PET-OMAD-S (machine-learned potential) gives ordered Mg0.5Zn0.5Te (R3m, no. 160) a VRH shear modulus G of 15.49 GPa, an isotropic Young's modulus in the Voigt–Reuss–Hill (VRH) scheme of 41.21 GPa, a C11 of 64.13 GPa, a C12 of 29.04 GPa, a C13 of 26.48 GPa and a C33 of 72.18 GPa.
SevenNet-l3i5 (machine-learned potential) gives Mn3Sb (Pm-3m, no. 221) a bulk modulus of 189 GPa.
r2SCAN predicts that YSc4GaN6 (Cm, no. 8) (+0.5% biaxial strain in the (100) plane) has a maximum first-shell N–neighbour separation r_max of 2.591 Å and a perpendicular strain ε⊥ along the (100) normal of -0.223 %.
PBEsol predicts that Ta3VO10 (Pm) (+1.6% biaxial strain in the (001) plane) has a maximum first-shell Ta–neighbour separation r_max of 2.211 Å and a perpendicular strain ε⊥ along the (001) normal of -1.323 %.
r2SCAN gives γ-Fe an average DOS within approximately ±0.2 eV of the Fermi level of 0.782 states/eV per atom, a Fermi-surface average of vF of 4.281 10⁵ m/s, a spin polarization around the Fermi energy of -66.86 % and a largest atomic spin magnetic moment of 2.688 Bohr magnetons. When Fe (Fm-3m) is measured, the ordered moment is 0.7 μB (fcc, for Fe, metastable fcc phase).
PBE gives CoCu (P2/m, no. 10) an average DOS within approximately ±0.2 eV of the Fermi level of 0.916 states/eV per atom, a spin polarization around the Fermi energy of -63.33 % and a largest atomic spin magnetic moment of 1.675 Bohr magnetons.
PBEsol predicts that HfZr2CN2 (P3m1, no. 156) (-2.4% uniaxial strain along [0001]) has an average DOS within approximately ±0.2 eV of the Fermi level of 0.281 states/eV per atom, an E_strained − E_unstrained of 8.584 meV atom⁻¹ and a tension-positive uniaxial stress of -9.533 GPa.
HSE06@PBE gives Sn2GeSiO8 (C2, no. 5) (+1.5% biaxial strain in the (100) plane, other dimensions held) a computed energy band gap of 4.45 eV.